{"compound": "rhombohedral La2PtAl(11-20)", "space_group": "R3m", "system": "film thickness 11.3 Å", "method": "PBEsol", "γ_surf [J/m^2]": 1.18}
{"compound": "triclinic MgScRuIrZn2", "space_group": "P1", "method": "PBEsol", "enthalpy of formation [eV atom⁻¹]": -0.33}